Calculated properties

Within r²SCAN+rVV10, GaCl3 adsorbed on Si(100)-(2×1), with one OH and one H on each dimer, and every OH on the same side of the row (coverage 0.85 per nm², intact) is found to have an adsorption-induced change in vacuum level, ΔE_vac of 0.84 eV.